Simulation summary

Compound  Symmetry  Functional  Surface energy σ [J/m²]
AcPt4Hg(211) slab  F-43m  r²SCAN  1.44
Sc3RuC4(101) slab  Immm  r²SCAN  2.14
Mn2Al(110) slab  I4/mmm  r²SCAN  1.60
orthorhombic MnNiSi(210) slab  -  r²SCAN  1.81